First-principles data

According to DFT-LDA, NbP (I41md) (remark: doubtful: it includes the strain energy of another functional's geometry) has a formation energy of -1.13 eV per atom.
At the DFT-LDA level, Tl3VSe4 (I-43m) (remark: doubtful: it includes the strain energy of another functional's geometry) shows a formation energy of -0.44 eV per atom.
At the MACE-MPA-0 (machine-learned potential) level, vacancy-ordered double perovskite rubidium hexachloropalladate shows a formation energy of -1.30 eV per atom.
At the PET-OMAD-S (machine-learned potential) level, a free-standing 2D crystal of HfZrTaS6 (Cm) (1L) (remark: doubtful: it includes the strain energy of another functional's geometry) shows a formation energy of -1.39 eV per atom.
According to r2SCAN meta-GGA, HfZrO4 (I41/a) (remark: doubtful: it includes the strain energy of another functional's geometry) has a formation energy of -3.82 eV per atom.
At the DFT-LDA level, RuNiGe2 (P2_1) (remark: doubtful: it includes the strain energy of another functional's geometry) shows a formation energy of -0.32 eV per atom.
At the DFT-LDA level, V2Pt5NiSi8 (Pm) (remark: doubtful: it includes the strain energy of another functional's geometry) shows a formation energy of -0.56 eV per atom.
At the PBE+D3(BJ) level, a free-standing 2D crystal of ordered HfSSe0.5Te0.5 (Pm) (1L) shows a formation energy of -1.28 eV per atom.
According to DFT (PBE), TaNb2V3N6 (P-6) (remark: doubtful: it includes the strain energy of another functional's geometry) has a formation energy of -1.16 eV per atom.
According to MACE-MPA-0 (machine-learned potential), SrSnP (P4/nmm) has a formation energy of -0.76 eV per atom.
According to DFT (PBE), ZrNb2C3 (Immm) has a formation energy of -0.73 eV per atom.
According to PET-OMat-S (machine-learned potential), Al6AsP2Sb3 (Cm) has a formation energy of -0.30 eV per atom.
At the DFT (PBEsol) level, Sb4Se3Te3 (C2/m) shows a formation energy of -0.19 eV per atom.
According to DFT-LDA, YScN2 (C2/m) (remark: doubtful: it includes the strain energy of another functional's geometry) has a formation energy of -2.37 eV per atom.
According to SevenNet-l3i5 (machine-learned potential), HfZr7O16 (P1) has a formation energy of -3.36 eV per atom.
At the DFT (PBE) level, HfZr2N3 (Immm) shows a formation energy of -1.77 eV per atom.
According to SevenNet-l3i5 (machine-learned potential), ordered Cd0.2Mg0.7Zn0.1Te (Pm) has a formation energy of -0.75 eV per atom.
At the DFT (PBEsol) level, Nb4V2C3N3 (C2/m) shows a formation energy of -0.88 eV per atom.
At the DFT (PBEsol) level, ordered W0.5Mo0.5N (R3) shows a formation energy of -0.50 eV per atom.
According to DFT (PBE), RuIr2NiSi8 (Pmmm) (remark: doubtful: it includes the strain energy of another functional's geometry) has a formation energy of -0.39 eV per atom.
At the PBE+D3(BJ) level, a free-standing 2D crystal of PbSiAs2 (R3m) (1L) shows a formation energy of 0.21 eV per atom.
At the DFT (PBEsol) level, ordered Sn0.875Si0.125 (I-42m) (remark: doubtful: it includes the strain energy of another functional's geometry) shows a formation energy of 0.06 eV per atom.
According to DFT-LDA, ordered Ga0.4Al0.6As0.4Sb0.4P0.2 (Cm) has a formation energy of -0.28 eV per atom.
According to SCAN, In2GaP3 (I-4m2) (remark: doubtful: it includes the strain energy of another functional's geometry) has a formation energy of -0.36 eV per atom.
At the SevenNet-0 (machine-learned potential) level, SnSiO4 (Cmmm) shows a formation energy of -2.04 eV per atom.
According to PBE+D3(BJ), Sn2GeSe6 (C2/m) has a formation energy of -0.29 eV per atom.
At the DFT (PBE) level, ordered Ge0.5Sn0.25Si0.25O2 (P-1) shows a formation energy of -1.78 eV per atom.
According to DFT (PBEsol), CaIrO3 (Cmcm) (remark: doubtful: it includes the strain energy of another functional's geometry) has a formation energy of -1.75 eV per atom.
According to DFT-LDA, ordered Zr2In0.5Ga0.5 (P-6m2) has a formation energy of -0.40 eV per atom.
According to DFT (PBEsol), Al8C4SO3 (R3m) has a formation energy of -0.89 eV per atom.
According to PBE+D3(BJ), ordered ZnS0.5Se0.5 (P3m1) (remark: doubtful: it includes the strain energy of another functional's geometry) has a formation energy of -0.75 eV per atom.
At the PET-OMat-S (machine-learned potential) level, Ta2PdS6 (C2/m) (remark: doubtful: it includes the strain energy of another functional's geometry) shows a formation energy of -0.84 eV per atom.